With r2SCAN+rVV10, we obtain for Sc2O2S(0001) (P63/mmc)/TiO2(100) (P42/mnm) an ideal work of separation (W_sep) of 0.991 J m⁻², a shortest nearest-neighbor distance across the interface of 1.85 Å and an interface dipole of -1.24 eV.
With r2SCAN+rVV10, we obtain for Si2N2O(110) (Cmc21)/Li2CN2(101) (I4/mmm) an ideal work of separation (W_sep) of 1.81 J m⁻², a shortest nearest-neighbor distance across the interface of 1.78 Å and an interface dipole of 1.66 eV.
Calculations on Pmmn CuTe(001) on R-3c Al2O3(0001) with r2SCAN+rVV10 (remark: this method failed a lab check: work of separation) yield an ideal work of separation (W_sep) of 0.438 J m⁻².
Calculations on NaH(100) (Fm-3m)/InSb(110) (F-43m) with r2SCAN+rVV10 yield an ideal work of separation (W_sep) of 0.342 J m⁻², a shortest nearest-neighbor distance across the interface of 1.91 Å and an interface dipole of -1.77 eV.